With rev-vdW-DF2, we obtain for adsorbed COOH on the rhodium (211) surface already bearing 1.7 methylcyclopentadienyl groups per square nanometer (slab cell with a surface area of 1.78 nm²) (remark: the layer has a lower arrangement that the search missed) a shortest O-Rh distance (adsorbate O, surface Rh) of 2.15 Å, a shortest C-Rh distance (adsorbate C, surface Rh) of 1.96 Å, a longest O–C bond in the adsorbed species of 1.35 Å and an oxygen–hydrogen bond length in the adsorbate of 0.98 Å.